Formula, Space group, Case, Functional, Remark, Result, measured
Ti2Ag, "I4/mmm, #139", "(101) surface, top layer Ag, then Ti and, on the other side, top layer Ti, then Ti", DFT (r2SCAN), -, mean specific surface energy 2.09 J/m²; average isotropic surface stress (positive = tensile) 1.9 N/m, -
Sr2Zr3O8, "C2/m, #12", "F dopant on an O site, site 8j at 0.1 0.22 0.89", r2SCAN with HSE06 band edges, further charges may be stable, (+/0) CTL above the VBM 4.78 eV; donor ionization energy (+/0) 0.73 eV, -
BaSr2Y6O12, "P-6, #174", "(11-20) surface, top layer half a plane of BaSr2, then 2 O and O, from the bulk band edges", DFT (r2SCAN), -, electron affinity χ 0.31 eV, -
NaAg2, "Fd-3m, #227", "(110) surface, top layer half a plane of Ag, then NaAg", DFT (r2SCAN), -, γ_surf 0.75 J/m², -
gamma-TeO2, "P212121, #19", -, DFT (r2SCAN), -, theoretical E_gap 3.49 eV, TeO2 (amorphous): optical gap = 3.79 eV (bulk glass)
La2SiO4Se, Pbcm, "(001) surface, ending in half a plane of LaSe over O, from the bulk band edges", DFT (r2SCAN), -, ionization potential 4.39 eV, -
m-ZrO2, -, pair made of a La dopant on a Zr site and a La dopant on a Zr site, hybrid DFT (HSE06), the host may rearrange around La_Zr–La_Zr(0), (0/2−) CTL above the VBM 1.19 eV; (0/2−) CTL below the CBM 4.02 eV, -
Ba2ZnTeO6, Fm-3m, "(100) surface, ending in O over 2 Ba, from the bulk band edges", hybrid DFT (HSE06), -, ionization potential 4.77 eV, -
CaGa2As2, "P63/mmc, #194", Sn dopant on an As site, hybrid DFT (HSE06), -, acceptor ionization energy (0/−) 0.00 eV; (0/−) CTL below the CBM 0.48 eV, -
C6H4Cl3CsN2O3, "P21/m, #11", "(010) surface, top layer O, then H, from the bulk band edges", r2SCAN+rVV10, -, electron affinity χ 2.22 eV, -
SrTaF7, "P21/m, #11", "(001) surface, top layer half a plane of F, then half a plane of F and TaF2, from the bulk band edges", DFT (r2SCAN), -, electron affinity χ 3.86 eV, -
SrIn2S4, "Fddd, #70", "S on the In site, site 32h at 0.09 0 0.95, in the growth that favours it most", r2SCAN+rVV10 with HSE06 band edges, -, formation energy in the +3 charge state with the Fermi level at the valence band maximum -0.38 eV; formation energy in the +2 charge state with the Fermi level at the valence band maximum 0.05 eV; formation energy in the +1 charge state with the Fermi level at the valence band maximum 0.80 eV; formation energy in the 0 charge state with the Fermi level at the valence band maximum 1.68 eV; formation energy in the -1 charge state with the Fermi level at the valence band maximum 3.17 eV, -